Computed values

Hf<sub>5</sub>Ti<sub>3</sub>Mo<sub>6</sub> (space group #6) was studied in r2SCAN-L, where its density of states within about 0.4 eV of the Fermi level equals 1.279 states/eV per atom.

PbTe<sub>3</sub> (space group #123) was studied in DFT-r2SCAN, where its density of states within about 0.4 eV of the Fermi level equals 0.417 states/eV per atom.

The point defect C<sub>N</sub>[0] (next to 6 Ta) in Ta<sub>3</sub>V<sub>2</sub>CN<sub>4</sub> (space group #187) (40-atom cell) was studied in optB88-vdW, where its density of states within about 0.4 eV of the Fermi level equals 0.458 states/eV per atom.

Hg substituting for In in LaNi2In (space group Pmma) (1 in 8) was studied in HISS, where its density of states within about 0.4 eV of the Fermi level equals 0.377 states/eV per atom.

The point defect Rh<sub>Mg</sub>[0] in MgRh<sub>2</sub>Zn (space group #123) (32-atom cell) was studied in optPBE-vdW, where its density of states within about 0.4 eV of the Fermi level equals 0.801 states/eV per atom.

Mn substituting for Sc in NiAs-type ScTe (space group P63/mmc) (1 in 18) was studied in SCAN+rVV10, where its density of states within about 0.4 eV of the Fermi level equals 0.685 states/eV per atom, its spin polarisation near the Fermi level equals -5.44 % and its largest spin moment on one atom equals 4.090 μB.

The point defect V<sub>Y</sub>[0] in YSc<sub>2</sub>AlC (space group #123) (30-atom cell) was studied in DFT-HSE06, where its density of states within about 0.4 eV of the Fermi level equals 0.361 states/eV per atom.

CrTi<sub>2</sub>NbN<sub>4</sub> (space group #10) was studied in r2SCAN+rVV10, where its density of states within about 0.4 eV of the Fermi level equals 0.463 states/eV per atom, its spin polarisation near the Fermi level equals 9.15 % and its largest spin moment on one atom equals 2.324 μB.

Within DFT-PBEsol, the point defect Sb<sub>As</sub> (9-fold site) in ScRh<sub>6</sub>As<sub>4</sub> (space group #187) (1 in 12) is found to have a density of states within about 0.4 eV of the Fermi level of 0.530 states/eV per atom.

The point defect Mn<sub>Fe</sub> in Nb<sub>2</sub>V<sub>3</sub>Fe (space group #166) (1 in 4) was studied in DFT-r2SCAN, where its density of states within about 0.4 eV of the Fermi level equals 0.853 states/eV per atom.

Within r2SCAN+D3(BJ)-ATM, the point defect As<sub>Ge</sub> (next to 3 Ge and 1 Sn) in Sn<sub>7</sub>Ge<sub>4</sub>Si<sub>3</sub> (space group #8) (1 in 12) is found to have a density of states within about 0.4 eV of the Fermi level of 0.135 states/eV per atom.

Within rev-vdW-DF2+SOC, keithconnite (Pd<sub>20</sub>Te<sub>7</sub>) is found to have a density of states within about 0.4 eV of the Fermi level of 0.458 states/eV per atom.

The point defect Hf<sub>Ir</sub>[0] in Sc<sub>2</sub>HfIr<sub>2</sub> (space group #164) (45-atom cell) was studied in DFT-PBEsol, where its density of states within about 0.4 eV of the Fermi level equals 0.662 states/eV per atom.

Within DFT (LDA), a neutral Al vacancy in Y4AlS3 (space group Cmmm) (32-atom cell) is found to have a density of states within about 0.4 eV of the Fermi level of 0.433 states/eV per atom.

Mg<sub>2</sub>Ti<sub>4</sub>CN (space group #164) was studied in DFT-r2SCAN, where its density of states within about 0.4 eV of the Fermi level equals 0.638 states/eV per atom.

The point defect Hf<sub>Zr</sub> (8-fold site) in Zr<sub>5</sub>Ir<sub>3</sub> (space group #193) (1 in 20) was studied in DFT-r2SCAN, where its density of states within about 0.4 eV of the Fermi level equals 0.820 states/eV per atom.

Within DFT-PBEsol, a neutral Ga vacancy (5-fold site) in Ba2Zn4Ga3Ge (space group C222) (30-atom cell) is found to have a density of states within about 0.4 eV of the Fermi level of 0.460 states/eV per atom.

Within DFT-PBEsol, Cu substituting for Ni (site 3 of 3) in MnFe4Pt2Ni3 (space group P4mm) (16.7% Cu) is found to have a density of states within about 0.4 eV of the Fermi level of 0.888 states/eV per atom, a spin polarisation near the Fermi level of -33.98 %, a net spin moment of the cell of 33.42 μB and a largest spin moment on one atom of 3.288 μB.

Within DFT-HSE06, the point defect Sn<sub>Ga</sub> in Y<sub>2</sub>Zn<sub>4</sub>GaAl<sub>3</sub> (space group #115) (1 in 4) is found to have a density of states within about 0.4 eV of the Fermi level of 0.191 states/eV per atom.

Within DFT-PBEsol, the point defect W<sub>Cr</sub> in Hf<sub>2</sub>TiCrN<sub>4</sub> (space group #119) (1 in 4) is found to have a density of states within about 0.4 eV of the Fermi level of 0.426 states/eV per atom, a spin polarisation near the Fermi level of 10.65 % and a largest spin moment on one atom of 2.354 μB.

Within DFT-PBEsol, Ta<sub>2</sub>NbMoB<sub>4</sub> (space group #38) is found to have a density of states within about 0.4 eV of the Fermi level of 0.317 states/eV per atom.

A neutral Y vacancy (5-fold site) in YC (space group C2/m) (24-atom cell) was studied in DFT-HSE06, where its density of states within about 0.4 eV of the Fermi level equals 0.397 states/eV per atom.

Within HSEsol, the point defect Pd<sub>Pt</sub> (9-fold site) in HfPtAl (space group #190) (1 in 12) is found to have a density of states within about 0.4 eV of the Fermi level of 0.284 states/eV per atom.

Within rev-vdW-DF2, Ti3VC3 (space group Cmcm) is found to have a density of states within about 0.4 eV of the Fermi level of 0.460 states/eV per atom.

Within DFT-r2SCAN, Pd<sub>7</sub>BiAs<sub>2</sub> (space group #69) is found to have a density of states within about 0.4 eV of the Fermi level of 0.448 states/eV per atom.

The point defect Mo<sub>Al</sub>[0] (next to 8 Al and 4 Mo) in Mo<sub>4</sub>NiCuAl<sub>10</sub> (space group #47) (32-atom cell) was studied in DFT-r2SCAN, where its density of states within about 0.4 eV of the Fermi level equals 0.406 states/eV per atom.

Within DFT-r2SCAN, PtNi<sub>5</sub>Ga<sub>2</sub> (space group #139) is found to have a density of states within about 0.4 eV of the Fermi level of 0.626 states/eV per atom, a spin polarisation near the Fermi level of -52.74 % and a largest spin moment on one atom of 0.471 μB.

Nb<sub>4</sub>ZnAlC<sub>2</sub> (space group #187) was studied in HSEsol, where its density of states within about 0.4 eV of the Fermi level equals 0.366 states/eV per atom.

Ti<sub>3</sub>Co<sub>5</sub>B<sub>2</sub> (space group #127) was studied in DFT (LDA), where its density of states within about 0.4 eV of the Fermi level equals 0.698 states/eV per atom.

The point defect Hf<sub>W</sub> in WRu<sub>2</sub> (space group #15) (1 in 16) was studied in DFT-HSE06, where its density of states within about 0.4 eV of the Fermi level equals 0.561 states/eV per atom.

The point defect In<sub>Al</sub> in BaSrPdAl (space group #160) (1 in 7) was studied in HSE12s, where its density of states within about 0.4 eV of the Fermi level equals 0.782 states/eV per atom.

Ta<sub>8</sub>Co (space group #139) was studied in DFT-HSE06, where its density of states within about 0.4 eV of the Fermi level equals 0.754 states/eV per atom.